First-principles data

- Hf6C5O [C2/m]: PBEsol V/N 12.1 Å³/atom
- Sr$_2$Cu$_2$SSeF$_2$ [P4mm, no. 99], neutral antisite sulfur on the copper sublattice, 32-atom cell, from the pure elements: r2SCAN+D3(BJ) (remark: doubtful: it includes the strain energy of another functional's geometry) formation enthalpy 1.48 eV
- K$_2$Na$_2$Ag$_2$SbBi [Pm, no. 6]: PBEsol bulk elastic modulus 21 GPa
- Ba-Au-Ga compound BaAu$_2$Ga$_2$ [I4/mmm, no. 139], silver at the gold position, 1 in 10: LDA (remark: doubtful: it includes the strain energy of another functional's geometry) substitutional energy 0.74 eV
- YAuCuSi$_2$ (yttrium gold copper silicide), film, in (100) orientation,, about 10 Å thick, with Cd for the outermost Au: PBEsol mean NN distance 2.520 Å, distance between the outermost atomic planes 9.154 Å, nearest-neighbour distance from a substitution site to the rest of the slab 2.628 Å
- Rb$_2$OsF$_6$ (rubidium osmium fluoride) [Fm$\bar{3}$m, no. 225], (1 1 0) surface, 12.2 Å film: PBEsol density of states within about 0.2 eV of the Fermi energy 0.890 states/eV per atom, spin polarization near the Fermi level -100 %, largest local spin magnetic moment μ$_{spin}$ 1.183 μB
- Pb$_2$CdSSe$_2$ [Imm2, no. 44], neutral cadmium interstitial, 30-atom cell: r2SCAN largest host-atom relaxation distance 1.503 Å
- Mn$_2$Sn$_3$O$_8$ (manganese tin oxide) [C2/m, no. 12], (1 1 0) surface, 10.5 Å film: HSE06 computed bandgap 2.17 eV
- SiCl$_2$ [Pnma, no. 62]: HSE06+D3(BJ) computed maximum gap around the Fermi energy 2.807 eV, computed highest occupied to lowest unoccupied eigenvalue gap 2.807 eV
- U-Pt-Al compound UPtAl [P$\bar{6}$2m, no. 189], neutral antisite uranium on the platinum sublattice (next to 3 Al and 6 U), 27-atom cell: PBEsol density of states within about 0.4 eV of the Fermi energy 1.724 states/eV per atom, spin polarization near the Fermi level 38.93 %, net spin magnetisation per cell 11.33 μB, largest local spin magnetic moment μ$_{spin}$ 1.536 μB
- CsLiTeCl$_6$ [P312, no. 149]: PBEsol computed bandgap 3.08 eV
- Au$_2$Cu$_2$SnSb (gold copper tin antimonide) [I4mm, no. 107], (1 0 0) surface, 8.3 Å film: HSE06 (remark: doubtful) density of states within about 0.2 eV of the Fermi energy 0.286 states/eV per atom